Calculated properties

Crystal  Space group  System  Theory  Result
Pd2InAs  Pmn21  (100) surface, 5.3 Å film  r2SCAN meta-GGA  density of states within about 0.2 eV of the Fermi level 0.409 states/eV per atom
fluorite-type Al2Au  -  (111) slab, d_slab = 13.9 Å  MS2  density of states within about 0.2 eV of the Fermi level 0.422 states/eV per atom
Sn2CuAu  P-3m1, #164  -  DFT (PBE)  density of states within about 0.2 eV of the Fermi level 0.339 states/eV per atom; mean Fermi velocity 11.05 10⁵ m/s; shear modulus (Hill average) 26.68 GPa; Young's modulus (Hill average) 71.71 GPa; elastic constant C11 102.3 GPa; elastic constant C12 67.80 GPa
Au4Ti  I4/m, #87  (110) slab, d_slab = 4.5 Å  WC  density of states within about 0.2 eV of the Fermi level 0.756 states/eV per atom
Sn2Zn2Ba  -  (100)-cut slab, approximately 7 Å thick, with Na on the outermost Ba sites  DFT (PBEsol)  density of states within about 0.2 eV of the Fermi level 0.415 states/eV per atom
MoGeSi  C2/m, #12  -  DFT (PBEsol)  density of states within about 0.2 eV of the Fermi level 0.133 states/eV per atom; shear modulus (Hill average) 166.1 GPa; Young's modulus (Hill average) 389.8 GPa; Poisson's ratio (Hill average) 0.173; longitudinal speed of sound in a polycrystal 7.370 km/s; transverse speed of sound in a polycrystal 4.634 km/s
Ga2Ni3Sb2  C2/m, #12  (001) slab, d_slab = 5.1 Å  DFT (PBE)  density of states within about 0.2 eV of the Fermi level 0.819 states/eV per atom
AlRu2Nb  P4/mmm, #123  (110) slab, d_slab = 4.4 Å  DFT (PBEsol)  density of states within about 0.2 eV of the Fermi level 0.978 states/eV per atom